DFT results

With LDA, we obtain for CaPd5 in P6/mmm (on the lattice of SrPd5) a DOS within ~0.2 eV of E_F of 0.863 states/eV per atom.